Computed values

compound; symmetry; theory; remark; magnetization M [Bohr magnetons per atom]
Sc3CoCu2; P4/mmm, No. 123; MGGAC; -; 0.1
UMn2Sn2; I4/mmm, No. 139; r²SCAN; not the ground state; 2.2